Computed values

When monoclinic KO$_{3}$I(010) surface [P2$_{1}$/m] (d$_{slab}$ = 12.7 Å) is calculated with vdW-DF2, the VBM depth below vacuum is 6.32 eV.
We ran optB86b-vdW on a (110)-cut slab of BeSnSb$_{2}$ (thickness ≈ 11 Å, indices referred to the ordered cell, As substituted for the outermost Sb) and found that its VBM depth below vacuum is 4.81 eV.
We ran r²SCAN+D3(BJ) on a two-dimensional crystal of rhombohedral Th$_{2}$S$_{2}$SeH$_{2}$ [R-3m] (1-layer slab) and found that its VBM depth below vacuum is 7.50 eV.
We ran HSE06 hybrid DFT on a (010)-cut slab of BiSb$_{3}$Te$_{6}$ (thickness ≈ 8 Å, indices referred to the ordered cell, Se substituted for the outermost Te) and found that its VBM depth below vacuum is 5.23 eV.
We ran r²SCAN+D4 on trigonal MgCd$_{2}$STe$_{2}$(11-20) surface [P3m1] (d$_{slab}$ = 4.4 Å) and found that its VBM depth below vacuum is 6.04 eV.
We ran HSE06 hybrid DFT on tetragonal Cs$_{2}$PtF$_{4}$Cl$_{2}$(100) surface [I4/mmm] (d$_{slab}$ = 10.4 Å) and found that its VBM depth below vacuum is 7.78 eV.
When monoclinic Sr$_{2}$ZnNBi(010) surface [P2$_{1}$/m] (d$_{slab}$ = 4.2 Å) is calculated with r2SCAN meta-GGA, the VBM depth below vacuum is 2.53 eV.
We ran HSE12 on a two-dimensional crystal of monoclinic BiSeI [P2$_{1}$/m] (2 layers thick) and found that its VBM depth below vacuum is 6.69 eV. Experimentally, BiSeI (Pnma) has an ionisation energy of 6.3 eV (approximate; BiOI contamination observed on sample surface).